Calculated properties

According to ωB97M-V//ωB97X-D3(BJ), gaseous LaCl(NEt2) (name: chloro(diethylamido)lanthanum) (remark: not checked against measurements) has an adiabatic electron affinity (rearranged anion) of 0.86 eV.